Calculated properties

InGaZnO4 (amorphous, low density, 4.75 g/cm³), In atom (bonded to 4 O; to 5 O without the defect; 2.32 Å from the defect) at an O vacancy (charge +2; the missing O was bonded to 2 In and 1 Ga; nearest metals In at 2.1 Å, In at 2.3 Å, Ga at 2.7 Å, Ga at 3.3 Å and Ga at 3.9 Å) | HSE06 on r²SCAN geometries (remark: such values missed their lab check, which had only other elements; a learned potential made the glass) | indium-115 quadrupolar coupling C_Q: -323 MHz